formula, system, functional, remark, "core-level O 1s binding energy (from the vacuum level of the adsorbate-free surface, calibrated to one measured line) [eV]", core-level O 1s binding-energy shift (relative to the substrate's own line) [eV]
clean monoclinic ZrO2(-111) surface, "surface O atom (bonded to 3 Zr, and to Si of the adsorbate; 0.1 Å below the adsorbate-free surface's top heavy atom) beside intact adsorbed SiH2I2, coverage = 0.75/nm2", PBEsol ΔSCF on r2SCAN+rVV10 geometries, "its lab check passed, but had no case like this; partly dissociated, with a bond stretched by over 18%; at best metastable, as a reacted form is lower", 536.58, 1.24
bare non-crystalline Al2O3, "surface O atom (bonded to 2 Al, and to Al of the adsorbate; level with the adsorbate-free surface's top heavy atom) beside intact adsorbed AlMe3, coverage = 0.90/nm2", HSE06 ΔSCF on r2SCAN+rVV10 geometries, "its lab check passed, but had no case like this; one small patch, and a learned potential made the glass; at best metastable, as a reacted form is lower", 536.70, -0.12